Computed values

When a wurtzite-phase Zn0.67Mg0.33O (0001) layer between two grounded B-terminated ZrB2 (0001) contacts (8 cation planes thick, ordered alloy with zigzag chains of the rarer cation, AlB2-type ZrB2 strained to fit the film, abrupt single-domain model, at the interface that the polarization points toward) is calculated with r2SCAN+rVV10 (remark: not checked against measurements), the areal density of contacts from the film's Zn to the electrode's B is 7.3 per nm², the shortest length of contacts from the film's Zn to the electrode's B is 2.20 Å, the mean length of contacts from the film's Zn to the electrode's B is 2.20 Å, the areal density of contacts from the film's Mg to the electrode's B is 3.7 per nm², the shortest length of contacts from the film's Mg to the electrode's B is 2.39 Å and the mean length of contacts from the film's Mg to the electrode's B is 2.39 Å.